Within LDA, BaSrPdAg (Amm2) is found to have a density of states N(E) averaged over approximately EF ± 0.2 eV of 0.511 states/eV per atom and a mean Fermi velocity ⟨vF⟩ of 4.942 10⁵ m/s.

RbMgBiBr6 (P312) was studied in HLE17 (remark: doubtful), where its hole effective mass (harmonic mean over directions) equals 7.283 m_e.

Within r2SCAN, In7PAs6 (R3m) (+2% uniaxial strain along [11-20]) is found to have a lowest zone-center optical phonon frequency (negative if imaginary) of 25.72 cm-1.

Within r2SCAN, NaSc2BiO6 (R3) is found to have a lowest zone-center optical phonon frequency (negative if imaginary) of 148.7 cm-1.

Within LDA, MgNiCuZn (F-43m) is found to have a bulk modulus K of 139 GPa.

Hf4SbC2As (P-6m2) was studied in HSE06 (remark: doubtful: it includes the strain energy of another functional's geometry), where its formation energy equals -0.98 eV per atom.

TaNbNi (Fmmm) was studied in SevenNet-l3i5 (machine-learned potential) (remark: without LO-TO splitting), where its highest Γ-point phonon frequency equals 322 cm-1.

Within PBEsol, WNi3Ga2 (P4/mmm) is found to have a calculated band gap Eg of 0.00 eV.

NiAu (P4/nmm) (at 2 GPa) was studied in WC, where its density of states N(E) averaged over approximately EF ± 0.2 eV equals 1.083 states/eV per atom, its mean Fermi velocity ⟨vF⟩ equals 2.359 10⁵ m/s, its spin polarization near EF equals -62.78 % and its maximum local spin moment equals 0.532 μB.

Hf2S (P63/mmc) was studied in r2SCAN+SOC, where its volume per atom equals 19.3 A^3/atom.

Within PBEsol, PbZn3Te4 (P-43m) (remark: without LO-TO splitting) is found to have a highest Γ-point phonon frequency of 163 cm-1.

Within r2SCAN+D3(BJ), HfS2 (R-3m) (remark: doubtful: two programs disagree under rVV10) is found to have a lattice thermal conductivity parallel to c (300 K) of 2.650 W/(m K).

Cd3In3P3SeS2 (Cm) was studied in SG4, where its volume per atom equals 25.6 A^3/atom.

Within TM, CdPt5Sb (P4/mmm) is found to have a density of states N(E) averaged over approximately EF ± 0.2 eV of 0.418 states/eV per atom.

Within DD-RSH-CAM, YBS3 (C2/m) (under biaxial strain of +0.75% in the (001) plane) is found to have a calculated band gap Eg of 2.59 eV.

Within SevenNet-0 (machine-learned potential), SrRhCoP2 (I-4m2) is found to have a volume per atom of 17.9 A^3/atom.

Within PBEsol, Hf3FeRh2 (P4/mmm) is found to have a lowest zone-center optical phonon frequency (negative if imaginary) of 57.73 cm-1.

Within PET-MAD-S 1.6 (machine-learned potential), Ga3BP3Sb (Amm2) is found to have a volume per atom of 19.7 A^3/atom.

LaAu2ZnGa (I-4m2) was studied in r2SCAN, where its volume per atom equals 21.0 A^3/atom.

Within r2SCAN+D3(BJ), ZrNb2MoS8 (P3m1) is found to have a lowest zone-center optical phonon frequency (negative if imaginary) of 17.55 cm-1.

Within HSE06, Cd3ZnTe2S2 (Pmm2) is found to have an average bond length from Te to its 4 closest atoms of 2.759 Å.

Within r2SCAN, Cd5S2Te3 (I-4m2) is found to have a me* of 0.10 m_e.

Within PBEsol+D3(BJ), CsRbLi2BrCl3 (Cm) is found to have a formation energy of -2.24 eV per atom.

MgNi2AuN (P4/mmm) was studied in PBEsol, where its density of states N(E) averaged over approximately EF ± 0.2 eV equals 0.722 states/eV per atom, its modulus of rigidity (Hill average) equals 58.52 GPa, its modulus of elasticity (Hill average) equals 157.6 GPa, its elastic constant C11 equals 282.8 GPa, its elastic constant C12 equals 184.4 GPa and its elastic constant C13 equals 94.96 GPa.